DFT results

Sc4IrCoNi2 (space group R-3m) was studied in HSE06, where its density of states N(E) averaged over approximately E_F ± 0.4 eV equals 0.476 states/eV per atom.
Within optB88-vdW, Ta(Nb) (12-fold site) in Nb5Se4 (space group I4/m) (site fraction 1/15) (remark: doubtful: the average over energy may be far from the value at the Fermi level itself, and can even change the other way) is found to have a density of states N(E) averaged over approximately E_F ± 0.4 eV of 0.573 states/eV per atom.
Within r2SCAN-L, BaCa3Pd (space group Pm-3m) is found to have a density of states N(E) averaged over approximately E_F ± 0.4 eV of 0.888 states/eV per atom.
Within PBEsol, V(Sr)^0 in SrRuFeGe2 (space group I-4m2) (calculated in a cell of 25 atoms) is found to have a density of states N(E) averaged over approximately E_F ± 0.4 eV of 0.776 states/eV per atom, a spin polarization near the Fermi level of -42.93 %, a total magnetic moment per cell of 8.895 μ_B and a maximum site-projected spin moment of 2.036 μ_B.
Sn substituting for Ge in BaMg2AgGe (space group I4mm) (1 in 5) was studied in LDA, where its density of states N(E) averaged over approximately E_F ± 0.4 eV equals 0.452 states/eV per atom.
Within HSE06, As(Bi) in Sc2PBi (space group P6_3/mmc) (site fraction 1/8) is found to have a density of states N(E) averaged over approximately E_F ± 0.4 eV of 0.245 states/eV per atom.
Within SCAN, Ti6PtSn2 (space group P-62m) is found to have a density of states N(E) averaged over approximately E_F ± 0.4 eV of 1.002 states/eV per atom.
Within PBEsol, V(Ni)^0 (site 2 of 3) in Ni3Sb (space group I4/mmm) (calculated in a cell of 32 atoms) is found to have a density of states N(E) averaged over approximately E_F ± 0.4 eV of 0.793 states/eV per atom.